{"compound": "NH3(ad) on a Ru(0001) slab preloaded with 1.9 acac ligands per nm²", "system": "1.59 nm² cell, acac: acetylacetonate", "method": "RPBE//rev-vdW-DF2", "remark": "the same calculation in rev-vdW-DF2 missed its lab check on clean surfaces; the clean surface's cell may differ in width", "change in E_ads with respect to the pristine surface (positive = less strongly bound) [eV]": -0.10}